{"compound": "silicon interstitial embedded in the layer of an unsupported 2H-MoSe2 monolayer", "method": "DFT-HSE06", "remark": "the defect holds the carrier little better than the perfect sheet does; the same atoms are lower as another defect; such values missed their lab check", "transition level above valence band (0/-1) [eV]": 2.07, "transition level below conduction band (0/-1) [eV]": -0.09, "transition level relative to the vacuum level (0/-1) [eV]": -3.65}
{"compound": "AlN:Lu (8.33 cat%), layered hexagonal structure with the layers fixed flat", "system": "lattice-matched in plane to wurtzite (0001), biaxially strained by -3%, one SQS supercell (Al44Lu4N48)", "method": "r2SCAN+rVV10", "remark": "not checked against measurements", "energy relative to the wurtzite film [meV per formula unit]": 661.7}
{"compound": "gas-phase reaction SiMe3(OPh) → SiMe3 + OPh", "method": "a collision-limit estimate on r2SCAN-D4//PBE0-D3(BJ)", "remark": "not checked against measurements", "log10 of an upper bound on the high-pressure rate constant in s⁻¹ (200 °C)": -23.8, "log10 of an upper bound on the high-pressure rate constant in s⁻¹ (300 °C)": -16.2, "log10 of an upper bound on the high-pressure rate constant in s⁻¹ (400 °C)": -10.9}
{"compound": "aqueous reaction Ti(OH)3-OSi(OH)3 + F⁻ (Ti–O cleavage, Ti silicate cluster model)", "system": "3 additional explicit waters, etchant concentration 1 mol/L, via initial coordination of the entering group to the metal", "method": "r2SCAN-D4/SMD//B3LYP-D4", "remark": "this method missed its lab check; the metal has fewer neighbors than in many solids, so may react far more easily than its film; the metal may hold too few waters; ωB97M-V's barriers on metals are below measured ones; forms with a further bridge, which can be much lower, were left out", "Gibbs energy barrier at 25 °C (largest rise from the reactants or any minimum reached first) [kJ/mol]": 38.2, "log10 of the Eyring rate per bond in s⁻¹ (25 °C, 1 mol/L of etchant)": 6.1}
{"compound": "perovskite CdHfO3", "system": "stress-free, space group R3c, pseudocubic axes a ≤ b ≤ c", "method": "PBEsol on r2SCAN+rVV10 geometries", "remark": "not checked against measurements", "mean Born effective charge of Cd along a [e]": 2.46, "mean Born effective charge of Cd along b [e]": 2.46, "mean Born effective charge of Cd along c [e]": 2.46, "mean Born effective charge of Hf along a [e]": 5.68, "mean Born effective charge of Hf along b [e]": 5.68, "mean Born effective charge of Hf along c [e]": 5.68}
{"compound": "HfSiO4 on (001)-oriented Si", "system": "O atom (bonded to 1 Si at 1.63 Å and 2 Hf at 2.05 to 2.19 Å; 5.9 Å into the amorphous HfSiO4 from the interface) in a stack", "method": "PBEsol ΔSCF on HSE06 geometries", "remark": "atoms' shifts narrowly missed their lab check; one small model of the interface", "core-level O 1s binding-energy shift (relative to the mean line inside the amorphous HfSiO4) [eV]": 0.46, "initial-state part of the O 1s shift (relative to the mean line inside the amorphous HfSiO4) [eV]": 0.42, "final-state (screening) part of the O 1s shift (relative to the mean line inside the amorphous HfSiO4) [eV]": 0.04}
{"compound": "ordered Ge0.25Si0.75", "space_group": "P-4m2", "system": "Sr at the Ge position, chemically ordered alloy", "method": "DFT-HSE06", "remark": "a charge may not be stable; this method missed its lab check", "transition level above valence band (-1/-2) [eV]": 0.81, "transition level below conduction band (-1/-2) [eV]": 0.11}
{"compound": "In/Gd co-substituted wurtzite AlN with cation-site fractions of 12.5% In and 12.5% Gd", "system": "0 GPa, Al36In6Gd6N48 quasirandom supercell, single configuration", "method": "r2SCAN+rVV10", "volume per cation site [Å³]": 23.57, "c/a ratio": 1.591, "mean internal parameter u": 0.3837}
{"compound": "elementary step CH3NH2* + * → CH3* + NH2* on Mo(111)", "method": "harmonic transition-state theory on RPBE//rev-vdW-DF2", "log10 of the forward rate constant in s⁻¹ (200 °C)": -4.6, "log10 of the forward rate constant in s⁻¹ (300 °C)": -1.6, "log10 of the forward rate constant in s⁻¹ (400 °C)": 0.6, "log10 of the backward rate constant in s⁻¹ (300 °C, per site at unit coverages)": -8.6, "log10 of the reaction probability per collision from the gas (300 °C)": -11.8}
{"compound": "interstitial oxygen in a stack of amorphous Al2O3 sandwiched between Mo(110) electrodes", "system": "2.1 Å from the outermost atomic plane of the electrode at interface 1, 8.9×10¹³ cm⁻²", "method": "LAK", "remark": "one site in one model", "number of Bader electrons that the electrode gains from the defect": -0.51, "Bader charge of the O atom [e]": -1.65}
{"compound": "an adlayer of N(CH3)2 on Si-terminated C49-TiSi2(021) (axes a < c < b)", "system": "1.36 nm² cell", "method": "rev-vdW-DF2", "remark": "not checked against measurements", "mean formation energy per adsorbate (5.2 per nm², against CH4(g), NH3(g) and H2(g)) [eV]": 1.33, "mean formation energy per adsorbate (5.9 per nm², against CH4(g), NH3(g) and H2(g)) [eV]": 1.56}
{"compound": "near-interface H_i at the GaN(0001)/Al2O3 interface", "system": "depth 4.6 Å in amorphous Al2O3 from interface 2 (N-polar (000-1) GaN/a-Al2O3), q = +1: bonded to 1 O, q = -1: bonded to 1 Al", "method": "DFT-HSE06", "remark": "one site in one model; its depth differs with its charge; this method missed its lab check", "transition level above valence band of GaN (+1/-1) [eV]": 2.87, "transition level below conduction band of GaN (+1/-1) [eV]": 0.34, "transition level above valence band of amorphous Al2O3 (+1/-1) [eV]": 3.83, "transition level below conduction band of amorphous Al2O3 (+1/-1) [eV]": 1.61}
{"compound": "β-Ga2O3:Tl (C2/m) with [Tl] = 3.2×10²¹ cm⁻³ (8.33% of the Ga sites)", "system": "neutral dopants periodically arranged on C_s sites with 6-fold oxygen coordination, undoped lattice constants from r2SCAN, SOC omitted", "method": "LAK on r2SCAN geometries", "remark": "not checked against measurements", "number of free carriers per dopant in the host's bands": 0.00}
{"compound": "c-Si", "system": "Sb–vacancy pair (E center), M_tot = 0 μ_B at q = +1, M_tot = 1 μ_B at q = 0", "method": "DFT-HSE06", "remark": "the spin is unsure; other motions may carry the capture; such barriers missed their lab check, and real ones can be far lower", "Marcus capture barrier (electron capture at charge +1) [eV]": 1.34}
{"compound": "pristine Ru(0001)", "system": "tricarbonyl(trimethylenemethane)ruthenium adsorbed on a full inhibitor layer of benzenethiol (bound by PhSH → C6H5* + S* + ½ H2; 1.9 per nm²), surface cell area 1.57 nm²", "method": "transition-state theory on rev-vdW-DF2//r2SCAN+rVV10", "remark": "not checked against measurements; it binds more strongly between the inhibitors; rates may be too high at low temperature; with estimated vibrations", "log10 of the rate constant of molecular desorption in s⁻¹ (150 °C)": 12.6}
{"compound": "the aqueous cleavage of the Si-Ge bond of Si(GeH3)2(OH)-GeH3 (a cluster model of SiGe) by water", "system": "3 further explicit waters, in pure water, associative path", "method": "ωB97M-V/C-PCM//B3LYP-D4", "remark": "this method missed its lab check; a lower path may exist; ωB97M-V's barriers for Ge and SiGe are far above those from measured etch rates", "Gibbs energy barrier at 25 °C (largest rise from the reactants or any minimum reached first) [kJ/mol]": 96.0, "log10 of the Eyring rate per bond in s⁻¹ (25 °C, in pure water)": -4.0}
{"compound": "a-In–Ga–Zn–O with cation ratio In:Ga:Zn = 2:2:1", "system": "Ga atom (bonded to 5 O; 2.47 Å from the defect) at interstitial H (charge +1; as a hydroxyl; nearest metals Ga at 2.4 Å, In at 2.5 Å, Ga at 2.5 Å, Zn at 2.6 Å and Ga at 2.9 Å)", "method": "HSE06 on r2SCAN geometries", "remark": "such values missed their lab check; a learned potential made the glass", "quadrupole coupling C_Q of ⁷¹Ga [MHz]": 17.6}
{"compound": "t-phase ZrO2 (P42/nmc) with 6.25% Ba (cation-site basis) and 3.12% compensating O vacancies (O-site basis)", "system": "ε_xx = ε_yy = -2% referred to the polar phase's (111) plane, this phase's own lowest-energy orientation, one SQS realization, Zr30Ba2O62", "method": "r2SCAN+rVV10", "remark": "the tetragonal cell is distorted, and is tetragonal only on average", "mean Born effective charge of Ba [e]": 2.78, "mean Born effective charge of Zr [e]": 5.40, "mean Born effective charge of O [e]": -2.70}
{"compound": "SnClI2 + I channel of gas-phase SnClI3 dissociation", "method": "CCSD(T)//ωB97X-D3(BJ)", "remark": "not checked against measurements", "bond dissociation energy at 0 K [eV]": 2.30}
{"compound": "CH3CH(CH3)NH(a) → CH3CH(CH3)N(a) + H(a) on the Si-terminated (111) face of NiSi2", "method": "rev-vdW-DF2", "remark": "this method missed its lab check", "activation barrier from the adsorbed reactant [eV]": 1.67}
{"compound": "amorphous indium zinc oxide with an atomic In:Zn ratio of 1:2", "system": "O atom (of a hydroxyl; neighbours Zn at 2.05 Å (which has 4 O), Zn at 2.23 Å (4 O), In at 2.29 Å (6 O), Zn at 2.44 Å (5 O); H at 0.972 Å; 0.97 Å from the defect) at interstitial H (charge +1; as a hydroxyl; nearest metals Zn at 2.4 Å, Zn at 2.6 Å, Zn at 2.6 Å, In at 2.7 Å and Zn at 2.8 Å)", "method": "HSE06 ΔSCF on r2SCAN geometries", "remark": "a learned potential made the glass; without the cell's charged background, about 0.2 eV higher per unit of positive charge", "core-level O 1s binding-energy shift (relative to its element's mean in the defect-free film) [eV]": 2.16}
{"compound": "indium-doped wurtzite GaN (33.3% of cation sites)", "system": "(0001)-oriented film at -2% epitaxial strain, biaxial, one Ga32In16N48 special quasirandom structure, uniform switching through the hexagonal layered (h-BN-type) phase", "method": "DFT-PBEsol", "remark": "not checked against measurements", "switching barrier [meV per formula unit]": 578.4, "energy of the reversed state relative to the start, with the dopants left in place [meV per formula unit]": 0.1, "spontaneous polarization (half the charge switched along c) [μC/cm²]": 132.4}
{"compound": "wurtzite ZnO", "system": "As at the O position, ground-state configuration in each charge state", "method": "DFT-r2SCAN", "remark": "not checked against measurements", "relaxation volume (charge 0) [Å³]": 15.7, "slope of the formation energy with tensile biaxial strain in the (001) plane (charge 0) [meV/%]": -126, "slope of the formation energy with tensile strain under uniaxial stress along [100] (charge 0, minimum over orientations) [meV/%]": -53, "slope of the formation energy with tensile strain under uniaxial stress along [100] (charge 0, maximum over orientations) [meV/%]": -23}
{"compound": "polar Pca2_1 ZrO2(001) slab between the (0001) faces of two rhenium electrodes shorted together", "system": "8-cation-layer monodomain film, sharp interfaces, hcp Re electrodes strained to the film lattice, P referenced to cubic fluorite", "method": "PBEsol on r2SCAN+rVV10 geometries", "remark": "not checked against measurements; the electrode is strained by up to 6.0%", "out-of-plane electric field in the film (negative if it opposes the polarization) [MV/cm]": 3.0}